| Compound | System | Method | Remark | Result |
|---|---|---|---|---|
| near-interface interstitial H atom in the Al₂O₃-on-In₀.₅Ga₀.₅As(110) stack | 8.0 Å into the In0.5Ga0.5As from interface 2, the lower (110) face of In0.5Ga0.5As against Al2O3, bonded to 1 As at charge +1, bonded to 1 Ga at charge -1 | HSE06 | one site in one model | net spin magnetic moment in charge state +1 0.00 μ_B; distance from the H atom to its nearest bonded neighbor, As, in the +1 charge state 1.532 Å; partial charge of the hydrogen atom from intrinsic atomic orbitals, charge state +1 -0.04 e |
| an O vacancy with added N near the interface of amorphous Al2O3 on monolayer MoS2 | 1.5 Å into the amorphous Al2O3 from interface 1 | HSE06+D3(BJ) | one site in one model | net spin magnetic moment in charge state -1 0.00 μ_B; distance from the N atom to its nearest bonded neighbor, Al, in the -1 charge state 1.793 Å; partial charge of the nitrogen atom from intrinsic atomic orbitals, charge state -1 -1.19 e |